- scandium rhodium palladium hydride ScRhPd2H2 in I4/mmm: DFT-r2SCAN ρph(300 K) along the best-conducting direction (r2SCAN) 17.06 micro-ohm cm, resistivity ratio of the least conductive to the most conductive direction at the r2SCAN level 2.4, ρph(77 K) from Ziman's formula with r2SCAN 3.68 micro-ohm cm, phonon-limited temperature coefficient of resistivity α (300 K) 0.447 % per K, τ_Drude (300 K, r2SCAN) 25.9 fs, unscreened plasma frequency ωp from the r²SCAN functional 2.60 eV
- scandium titanium nitride ScTi2N3 in P-3m1: DFT-r2SCAN ρph(300 K) along the best-conducting direction (r2SCAN) 24.13 micro-ohm cm, resistivity ratio of the least conductive to the most conductive direction at the r2SCAN level 1.55, ρph(77 K) from Ziman's formula with r2SCAN 2.06 micro-ohm cm, phonon-limited temperature coefficient of resistivity α (300 K) 0.45 % per K, τ_Drude (300 K, r2SCAN) 6.8 fs, unscreened plasma frequency ωp from the r²SCAN functional 5.12 eV